First-principles data

Q: What does HSE06 ΔSCF on r2SCAN+rVV10 geometries give for a surface O atom (bonded to 2 Hf, and to Cu of the adsorbate; 0.7 Å below the adsorbate-free surface's top heavy atom) beside the adsorbed product of the step O-H* + Cu(hfac)(vtms) → O-Cu(vtms)* + Hhfac (vtms = vinyltrimethylsilane) on hydroxylated monoclinic HfO2(-111), with 2.3 terminal OH and 2.3 bridging OH per nm² (coverage 0.76 per nm²) (remark: its lab check passed, but had no case like this; the product may have lower forms; less sure, as electrons probably drifted into a level that the hole pulls down)?
A: The O 1s core-level binding energy (CLBE, from the surface's pre-adsorption vacuum level, aligned to one measured peak) is 534.81 eV and the O 1s chemical shift referenced to the substrate's own O 1s line is -0.39 eV.